cubic LiLuNiSi [#216], at the lattice parameters of LiScNiSi; r2SCAN meta-GGA; magnetic moment per atom: 0.00 μ_B/atom
monoclinic Cd<sub>2</sub>HfZrN<sub>4</sub> [#10]; PET-MAD-S 1.6 (machine-learned potential); isotropic shear modulus μ (Hill approximation): 84.28 GPa; Hill Young's modulus E<sub>H</sub>: 219.7 GPa; VRH Poisson's ratio: 0.303; longitudinal sound speed in the polycrystalline material: 5.742 km/s; speed of sound (shear waves, polycrystal): 3.050 km/s; θ<sub>D</sub> from elastic constants: 435.9 K